First-principles data

compound, symmetry, system, method, remark, result
alpha-quartz SiO2, P3221, "Br on O's site, charge +1, atom: O with 2 Si at 1.58 to 1.65 Å, 3.2 Å from the defect", r2SCAN ΔSCF, such values missed their lab check, O 1s core-level binding energy shift from the defect-free crystal 1.35 eV; initial-state term of ΔEB(O 1s) (defective minus perfect crystal) 1.49 eV; ΔEB(O 1s) due to final-state effects (vs. the pristine host) -0.14 eV
bare Si(001)-2×1 surface, -, "reaction PH2C(CH3)3(g) → PH2* + C(CH3)3* (dissociative adsorption; the two halves go to the two atoms of one dimer) at whichever two nearby dimer atoms give the lowest path (bare Si and bare Si), in-plane supercell area 2.36 nm²", HSE06-D3(BJ)//r2SCAN+rVV10, not checked against measurements, reactant adsorption energy (negative if bound) -2.02 eV; E_rxn (product vs. separated reactants) -2.97 eV